DFT results

r2SCAN run on amorphous In-Ga-Zn oxide (In:Ga:Zn = 3:2:1), Ga atom (bonded to 4 O; 2.52 Å from the defect) at interstitial H (charge -1; as a hydroxyl; nearest metals Ga at 2.5 Å, In at 2.6 Å, Zn at 2.6 Å, Zn at 3.0 Å and In at 3.1 Å) (remark: not checked against measurements; a learned potential made the glass; it may ionize in a larger cell; metals trap two of the electrons, and in HSE06 such forms are almost never as stable as charge +1; includes a lasting rearrangement of the glass; without the cell's charged background, about 0.2 eV higher per unit of positive charge; with the core hole its sign may differ) finished: initial-state Ga 1s binding-energy shift (relative to its element's mean in the defect-free film) = 0.17 eV, initial-state Ga 1s binding-energy shift (relative to the same atom without the defect) = -0.17 eV
r2SCAN run on amorphous Ga-Zn oxide (Ga:Zn = 2:1), Ga atom (with a share of the trapped electrons; neighbours O at 1.88, 1.98 and 2.03 Å; nearest metal Ga at 2.43 Å; 1.42 Å from the defect) at an O vacancy (charge 0; the missing O was bonded to 2 Ga and 1 Zn; nearest metals Ga at 1.4 Å, Ga at 1.7 Å, Zn at 2.3 Å, Ga at 3.1 Å and Ga at 3.1 Å) (remark: not checked against measurements; a learned potential made the glass; with the core hole its sign may differ) finished: initial-state Ga 1s binding-energy shift (relative to its element's mean in the defect-free film) = 0.41 eV, initial-state Ga 1s binding-energy shift (relative to the same atom without the defect) = 0.29 eV
r2SCAN run on In-Ga-Zn oxide (amorphous, 2:3:1 metal atomic ratio), Ga atom (with a share of the trapped electrons; neighbours O at 1.90, 1.94 and 1.96 Å; nearest metal In at 2.65 Å; 4.07 Å from the defect) at interstitial H (charge -1; as a hydroxyl; nearest metals Ga at 2.3 Å, Ga at 2.4 Å, In at 2.7 Å, In at 2.8 Å and In at 3.0 Å) (remark: not checked against measurements; a learned potential made the glass; metals trap two of the electrons, and in HSE06 such forms are almost never as stable as charge +1; includes a lasting rearrangement of the glass; without the cell's charged background, about 0.2 eV higher per unit of positive charge; with the core hole its sign may differ) finished: initial-state Ga 1s binding-energy shift (relative to its element's mean in the defect-free film) = 0.12 eV, initial-state Ga 1s binding-energy shift (relative to the same atom without the defect) = 0.44 eV
r2SCAN run on In-Ga-Zn oxide (amorphous, 1:4:1 metal atomic ratio), Ga atom (bonded to 4 O; 2.93 Å from the defect) at interstitial H (charge -1; as H on metal; nearest metals Zn at 1.7 Å, In at 1.8 Å, Ga at 2.8 Å, Ga at 2.9 Å and Ga at 3.4 Å) (remark: not checked against measurements; a learned potential made the glass; usually not the lowest form at this charge; without the cell's charged background, about 0.2 eV higher per unit of positive charge; with the core hole its sign may differ) finished: initial-state Ga 1s binding-energy shift (relative to its element's mean in the defect-free film) = -0.59 eV, initial-state Ga 1s binding-energy shift (relative to the same atom without the defect) = -0.07 eV
r2SCAN run on a-GaZnO (Ga:Zn = 5:1), Ga atom (bonded to 4 O; to 5 O without the defect; 3.89 Å from the defect) at an O vacancy (charge 0; the missing O was bonded to 2 Ga and 1 Zn; nearest metals Zn at 1.6 Å, Ga at 1.7 Å, Ga at 1.7 Å, Ga at 3.2 Å and Ga at 3.7 Å) (remark: not checked against measurements; a learned potential made the glass; with the core hole its sign may differ) finished: initial-state Ga 1s binding-energy shift (relative to its element's mean in the defect-free film) = 0.12 eV, initial-state Ga 1s binding-energy shift (relative to the same atom without the defect) = 0.06 eV
r2SCAN run on a-GaZnO (Ga:Zn = 1:5), Ga atom (bonded to 4 O; to 5 O without the defect; 3.08 Å from the defect) at an O vacancy holding one H (charge -1; as H on metal; the missing O was bonded to 1 Ga and 3 Zn; nearest metals Ga at 1.6 Å, Zn at 1.8 Å, Zn at 2.1 Å, Zn at 2.7 Å and Ga at 3.2 Å) (remark: not checked against measurements; a learned potential made the glass; metals trap two of the electrons, and in HSE06 such forms are almost never as stable as charge +1; without the cell's charged background, about 0.2 eV higher per unit of positive charge; with the core hole its sign may differ) finished: initial-state Ga 1s binding-energy shift (relative to its element's mean in the defect-free film) = 0.05 eV, initial-state Ga 1s binding-energy shift (relative to the same atom without the defect) = -0.17 eV
r2SCAN run on a-InGaO (In:Ga = 2:1), Ga atom (bonded to 5 O; to 4 O without the defect; 3.25 Å from the defect) at an O vacancy (charge +2; the missing O was bonded to 2 In and 1 Ga; nearest metals Ga at 2.0 Å, In at 2.3 Å, In at 2.5 Å, Ga at 2.7 Å and In at 3.0 Å) (remark: not checked against measurements; a learned potential made the glass; without the cell's charged background, about 0.2 eV higher per unit of positive charge; with the core hole its sign may differ) finished: initial-state Ga 1s binding-energy shift (relative to its element's mean in the defect-free film) = -0.61 eV, initial-state Ga 1s binding-energy shift (relative to the same atom without the defect) = -0.05 eV
r2SCAN run on amorphous Ga-Zn oxide (Ga:Zn = 1:1), Ga atom (bonded to 4 O; to 5 O without the defect; 2.63 Å from the defect) at an O vacancy (charge +2; the missing O was bonded to 2 Ga and 1 Zn; nearest metals Zn at 1.6 Å, Ga at 2.2 Å, Ga at 2.6 Å, Zn at 3.2 Å and Ga at 3.3 Å) (remark: not checked against measurements; a learned potential made the glass; includes a lasting rearrangement of the glass; without the cell's charged background, about 0.2 eV higher per unit of positive charge; with the core hole its sign may differ) finished: initial-state Ga 1s binding-energy shift (relative to its element's mean in the defect-free film) = 0.28 eV, initial-state Ga 1s binding-energy shift (relative to the same atom without the defect) = 0.48 eV